DFT results

When Cd₅HgS₃SeTe₂ (Cm) is calculated with Stillinger-Weber (force field), the V/N is 28.1 Å3/atom. We ran HISS on the (10-10) surface of Zr6PdTe2 (P-62m) (6.7 Å film) and found that its theoretical band gap is 0.00 eV. We ran r²SCAN on the neutral Li interstitial (Liᵢ) in ordered ZnSe₀.₈Te₀.₂ (Imm2) (30-atom simulation cell, with respect to the elemental phases) and found that its E_form is 0.77 eV. We ran HSE06 on Pt substituting for Cu in AgCuIn4 (Fmmm) (1 in 4) (remark: doubtful: the average over energy may be far from the value at the Fermi level itself, and can even change the other way) and found that its average DOS within approximately ±0.4 eV of the Fermi level is 0.321 states/eV per atom.